Calculated properties

We ran r²SCAN on TiOsCoGa (F-43m) (on the lattice of TiFeCoGa) and found that its density of states within about 0.2 eV of the Fermi energy is 0.166 states/eV per atom, its ⟨vF⟩ is 1.949 10⁵ m/s and its maximum spin magnetic moment on a single atom is 0.000 μ_B.